Calculated properties

crystal & case & theory & remark & result \\
\hline
a-InGaZnO$_{4}$ (6.9 OH/nm²) & surface O atom (bonded to H and Ga, and to Si of the adsorbate; 0.2 Å above the adsorbate-free surface's top heavy atom) beside intact adsorbed SiH2I2, θ = 0.86 nm⁻² & HSE06 ΔSCF on r²SCAN+rVV10 geometries & its lab check passed, but had no case like this; one small patch, and a learned potential made the glass; the surface is metastable, as it has a lower form; at best metastable, as a reacted form is lower & core-level O 1s binding energy (from the vacuum level of the adsorbate-free surface, calibrated to one measured line) 538.49 eV; core-level O 1s binding-energy shift (relative to the substrate's own line) 3.95 eV \\
α-quartz silica & (V$_\text{Si}$ + V$_\text{O}$) complex, net magnetization 1 μB (q = +1), 0 μB (q = 0) & DD-r²SCAN & one charge is never the lowest (negative U) & transition level above valence band (+1/0) 2.82 eV; transition level below conduction band (+1/0) 7.76 eV \\